Compound  System  Theory  Remark  Result
SiO₂(101) surface (α-cristobalite) bearing 4.9 OH/nm² as single silanols  reaction O-H* + Ru(EtCp)(dmpd) → O-Ru(EtCp)* + Hdmpd (first ligand exchange; dmpd = 2,4-dimethylpentadienyl), 1.63 nm² slab cell  r2SCAN+rVV10  not checked against measurements  adsorption energy before reaction (negative if bound) -1.02 eV; energy of the separated products relative to the separated reactants 1.46 eV; best-site reaction energy including product desorption, from separated reactants to separated products (best of the sites found) 1.03 eV; reaction energy from separated reactants to adsorbed products, before desorption -0.61 eV; product desorption energy 2.07 eV
Ge(111), with one H on each top Ge atom  etch step (*Ge)3Ge(OH) + HF(g) → (*Ge)2GeF(OH) + *GeH (HF breaking the Ge-Ge back bond), 1.25 nm² cell  HSE06-D3(BJ)//r2SCAN+rVV10  not checked against measurements; a structure isn't fully relaxed  reactant adsorption energy (negative if bound) -0.53 eV; ΔE (separated reactants → product) 0.48 eV
clean InN(0001)-(2×2) with In adatoms  reaction SiH4(g) → SiH3* + H* (dissociative adsorption; SiH3 goes to the In adatom and H to the In rest atom) at an adatom and the nearest rest atom (bare In and bare In), 1.30 nm² slab cell  HSE06-D3(BJ)//r2SCAN+rVV10  not checked against measurements  adsorption energy before reaction (negative if bound) -0.55 eV
otherwise Br-covered Si(001)-2×1  reaction Ge2H6(g) → GeH3* + GeH3* (dissociative adsorption) at the two atoms of one dimer (bare Si and bare Si), 2.36 nm² cell  RPBE//r2SCAN+rVV10  not checked against measurements  adsorption energy before reaction (negative if bound) 0.10 eV; reaction energy ΔE, separated reactants → product -1.16 eV
β-Si₃N₄(0001) with surface densities of 6.0 NH₂/nm² and 6.0 NH/nm²  etch step (*N)2(*NH)SiF + CHF3(g) → (*N)2SiF2 + *NH(CHF2) (CHF3 breaking the Si-N back bond (to *NH)), lateral cell area of 1.50 nm²  HSE06-D3(BJ)//r2SCAN+rVV10  not checked against measurements  adsorption energy before reaction (negative if bound) -0.31 eV; ΔE_rxn (separated reactants → product) 2.99 eV
4H-SiC(000-1) covered with H  reaction AlCH3(g) + H* → AlH(CH3)* (insertion in a surface bond) at a surface C atom, 0.98 nm² slab cell  ωB97M-V//r2SCAN+rVV10 with a CCSD(T) cluster correction  not checked against measurements  adsorption energy before reaction (negative if bound) -0.28 eV; reaction energy ΔE, separated reactants → product -1.71 eV
Si(001)-(2×1) with H on the surrounding sites and one Ge atom in the nearest non-bonded equivalent top-layer site  reaction Si2H6(g) → SiH3* + SiH3* (dissociative adsorption) at the two atoms of one dimer (bare Si and bare Si), 2.36 nm² slab cell  rev-vdW-DF2//r2SCAN+rVV10  not checked against measurements  adsorption energy before reaction (negative if bound) -0.42 eV; reaction energy ΔE, separated reactants → product -2.50 eV
fluorinated α-Al2O3(0001), with 15.3 F per nm²  ligand transfer F* + Al(CH3)3 → CH3* + AlF(CH3)2, which hands CH3 to a top Al atom (originally bonded to 3 O and 3 F), 1.37 nm² cell  HSE06-D3(BJ)//r2SCAN+rVV10  not checked against measurements  adsorption energy before reaction (negative if bound) -0.49 eV; reaction energy from the separated reactants to the separated products, in the surface's lowest form found 0.75 eV